[r²SCAN] HfO2 in Pca21, Sc on Hf's site next to Sr on Hf's site: pair binding energy ((Sc_Hf–Sr_Hf)× from Sc_Hf× + Sr_Hf×, energy cost of separating the pair) = 0.69 eV, pair binding energy ((Sc_Hf–Sr_Hf)′ from Sc_Hf′ + Sr_Hf×, energy cost of separating the pair) = 0.57 eV, pair binding energy ((Sc_Hf–Sr_Hf)′′′ from Sc_Hf′ + Sr_Hf′′, energy cost of separating the pair) = -0.29 eV
[r²SCAN] silicon-I, (Clᵢ–As_Si) defect complex: pair binding energy ((As_Si–Clᵢ)•• from As_Si• + Clᵢ•, energy cost of separating the pair) = -0.31 eV
[HSE06] cubic indium phosphide in F-43m, cubic, (V_In–O_P) defect complex (remark: O_P–v_In can rearrange into a lower defect; v_In can rearrange into a lower defect): pair binding energy ((O_P–V_In)× from O_P• + V_In′, energy cost of separating the pair) = 1.49 eV, pair binding energy ((O_P–V_In)′ from O_P• + V_In′′, energy cost of separating the pair) = 1.78 eV, pair binding energy ((O_P–V_In)′′ from O_P• + V_In′′′, energy cost of separating the pair) = 2.05 eV
[HSE06] beta-gallium oxide, (Oᵢ–F_O) defect complex (remark: F_O–O_i(-1) has rearranged away from the named sites): pair binding energy ((F_O–Oᵢ)′ from F_O• + Oᵢ′′, energy cost of separating the pair) = 2.85 eV
[r²SCAN] α-quartz SiO2 in P3221, Al on Si's site next to interstitial K (remark: the host may rearrange around Al_Si–K_i(-2); some electrons of Al_Si–K_i(-2) may be the host's own; the host may rearrange around K_i(-1)): pair binding energy ((Al_Si–Kᵢ)′′ from Al_Si′ + Kᵢ′, energy cost of separating the pair) = 0.00 eV
[HSE06] bixbyite In2O3 in Ia-3, C on O's site next to Ti on In's site (remark: C_O–Ti_In(+7) has rearranged away from the named sites; the host may rearrange around C_O–Ti_In(+7); C_O–Ti_In(+7) may not be converged; C_O(+6) may not be converged): pair binding energy (Fermi level at the host's own trapped hole's level, energy cost of separating the pair) = -1.03 eV
[PBE0] monoclinic zirconia in P2₁/c, monoclinic, (Cl_O–C_O) defect complex (remark: the host may rearrange around C_O–Cl_O(+7); C_O–Cl_O(+7) may not be converged; C_O(+6) may not be converged; a level of C_O–Cl_O may be missing): pair binding energy ((C_O–Cl_O)••••••• from C_O•••••• + Cl_O•, energy cost of separating the pair) = -0.20 eV
[HSE06] beta-silicon nitride in P6₃/m, hexagonal, (O_N–C_N) defect complex (remark: the host may rearrange around O_N(0)): pair binding energy (neutral defects, energy cost of separating the pair) = 2.89 eV
[HSE06] InGaZnO₄ (IGZO) in P2/m, monoclinic, (Hᵢ–Al_Ga) defect complex, alloy in an ordered configuration: pair binding energy (EF at the VBM, energy cost of separating the pair) = 0.03 eV, pair binding energy (EF at midgap, energy cost of separating the pair) = 0.03 eV, pair binding energy (EF at the CBM, energy cost of separating the pair) = 0.03 eV, pair binding energy (neutral defects, energy cost of separating the pair) = 0.03 eV
[HSE06] α-Al2O3 in R-3c, Y on Al's site next to interstitial O (remark: the host may rearrange around O_i(+2)): pair binding energy (EF at the VBM, energy cost of separating the pair) = 0.33 eV
[HSE06] fluorite calcium fluoride, (V_F–V_F) defect complex: pair binding energy (Fermi level at the host's own trapped hole's level, energy cost of separating the pair) = -0.88 eV, pair binding energy (EF at midgap, energy cost of separating the pair) = -0.88 eV, pair binding energy (EF at the CBM, energy cost of separating the pair) = -0.46 eV, pair binding energy (neutral defects, energy cost of separating the pair) = 0.42 eV
[r²SCAN] ordered Hf₀.₅Zr₀.₅O₂ in Pc, monoclinic, (Hᵢ–V_Zr) defect complex, alloy in an ordered configuration (remark: the host may rearrange around v_Zr–H_i(+1); v_Zr(0) can rearrange into a lower defect; the host may rearrange around v_Zr(0); v_Zr can rearrange into a lower defect): pair binding energy ((V_Zr–Hᵢ)• from V_Zr× + Hᵢ•, energy cost of separating the pair) = 1.29 eV
[HSE06] wurtzite GaN in P63mc, Sn on Ga's site next to a vacancy of N: pair binding energy ((Sn_Ga–V_N)•• from Sn_Ga• + V_N•, energy cost of separating the pair) = 0.31 eV, pair binding energy ((Sn_Ga–V_N)• from Sn_Ga• + V_N×, energy cost of separating the pair) = 0.90 eV, pair binding energy ((Sn_Ga–V_N)× from Sn_Ga• + V_N′, energy cost of separating the pair) = 1.53 eV
[PBE0] wurtzite aluminum nitride, (Ga_Al–C_N) defect complex: pair binding energy ((C_N–Ga_Al)• from C_N• + Ga_Al×, energy cost of separating the pair) = 0.22 eV, pair binding energy ((C_N–Ga_Al)× from C_N× + Ga_Al×, energy cost of separating the pair) = 0.23 eV, pair binding energy ((C_N–Ga_Al)′ from C_N′ + Ga_Al×, energy cost of separating the pair) = 0.26 eV
[HSE06] Si₂N₂O (disilicon dinitride oxide) in Cmc2₁, orthorhombic, (O_N–O_N) defect complex (remark: the host may rearrange around O_N–O_N(0)): pair binding energy ((O_N–O_N)× from O_N′ + O_N•, energy cost of separating the pair) = 1.97 eV
[HSE06] 4H-SiC in P63mc, Cl on C's site next to P on C's site (remark: Cl_C–P_C(+4) may not be converged): pair binding energy (EF at the VBM, energy cost of separating the pair) = -1.31 eV
[r²SCAN] periclase (magnesium oxide), (N_O–Ga_Mg) defect complex (remark: Ga_Mg–N_O(+4) may not be converged): pair binding energy ((Ga_Mg–N_O)•••• from Ga_Mg• + N_O•••, energy cost of separating the pair) = -0.78 eV
[HSE06] cubic yttrium oxide in Ia-3, cubic, (V_Y–Ge_Y) defect complex (remark: Ge_Y–v_Y(+2) can rearrange into a lower defect; the host may rearrange around Ge_Y–v_Y(+2); a lower state of Ge_Y–v_Y(+2) may be missing; the host may rearrange around v_Y(+1)): pair binding energy ((Ge_Y–V_Y)•• from Ge_Y• + V_Y•, energy cost of separating the pair) = 0.94 eV